Simulation summary

Calculations on Ir3Ti2Li3B [R3m, #160] with DFT-PBEsol yield a mass density of 10.31 g/cm3, an average nearest-neighbor distance of 2.156 Å, an a-axis length of 5.545 Å, a c of 12.77 Å and a d_avg (Ti site to first-shell neighbours) of 2.732 Å. Calculations on MoWN2 [P3m1, #156] with DFT (LDA) (remark: doubtful: the k-mesh, or the interpolation on it, may be too coarse) yield a Fermi-surface average of v_F of 3.802 10⁵ m/s. With DFT-PBEsol, we obtain for Al2PAs [P3m1, #156] (-3% uniaxial strain along [0001], other dimensions held) (remark: without LO-TO splitting) a highest Γ-point phonon frequency of 434 cm^-1. With CHGNet 0.3.0 (machine-learned potential), we obtain for CoPt [Pm-3m] (at 6 GPa) (remark: without LO-TO splitting) a highest Γ-point phonon frequency of 102 cm^-1. Calculations on ScGe [Fm-3m, #225] with DFT (LDA) yield an average volume per atom of 19.6 Å3/atom. With DFT (LDA), we obtain for Mn2Na2AsSb [P4mm, #99] a net magnetization of 0.00 μ_B/atom. With optB86b-vdW, we obtain for ZnZr [Pm-3m, #221] a ΔH_f of -0.30 eV atom⁻¹. Calculations on Ge2SbGaTe5 [P3m1, #156] (+3% biaxial strain in the (0001) plane) with DFT-PBEsol (remark: doubtful) yield an average DOS within approximately ±0.2 eV of the Fermi level of 0.207 states/eV per atom. Calculations on Co2NiSi6 [I4/mmm] with DFT-PBEsol yield a lowest Γ-point phonon frequency excluding acoustic modes (imaginary reported as negative) of 154.1 cm^-1. Calculations on 21R-SiC [R3m, #160] (+1.5% uniaxial strain along [1-100], other dimensions held) with DFT-PBEsol yield an average nearest-neighbor distance of 1.893 Å, a shortest C–neighbor distance in the first coordination shell of 1.893 Å and a maximum first-shell C–neighbour separation r_max of 1.905 Å. Calculations on AlB2P2As [I-4m2] with DFT-PBEsol yield a hole conductivity effective mass (directional harmonic mean) of 0.277 m_e, an arithmetic mean of the Voigt and Reuss shear moduli of 87.98 GPa, a modulus of elasticity (Hill average) of 213.3 GPa, an elastic modulus C11 of 253.6 GPa and an elastic modulus C12 of 31.51 GPa. Calculations on ZrTi3O8 [C222] with DFT-PBE yield an average volume per atom of 12.4 Å3/atom. With DFT-PBE, we obtain for alpha-NaH2N (+4.5% uniaxial strain along [001]) a theoretical band gap of 2.00 eV. Calculations on InCu2ScO4 [P-3m1, #164] (+2% biaxial strain in the (0001) plane) with DFT-PBEsol yield an a-axis length of 3.318 Å, a c of 11.28 Å, a mass density of 5.420 g/cm3, an average nearest-neighbor distance of 1.897 Å, a shortest Sc–neighbor distance in the first coordination shell of 2.142 Å and a maximum first-shell Sc–neighbour separation r_max of 2.142 Å. With DFT-PBEsol, we obtain for Ni3PtGeSi3 [Pm, #6] (-1.5% uniaxial strain along [100]) a maximum first-shell Ge–neighbour separation r_max of 2.572 Å and an average strain perpendicular to the loading direction of 0.510 %. Calculations on GaBAs2 [P-4m2, #115] with DFT-r2SCAN yield an arithmetic mean of the Voigt and Reuss shear moduli of 73.51 GPa, a modulus of elasticity (Hill average) of 176.5 GPa, an elastic modulus C11 of 201.9 GPa, an elastic modulus C12 of 26.93 GPa and an elastic modulus C13 of 59.28 GPa.